Computed values

Crystal  Space group  Theory  Shear modulus [GPa]  Young's modulus [GPa]
FeSb2 (iron diantimonide)  Pnnm  DFT-r2SCAN  63  149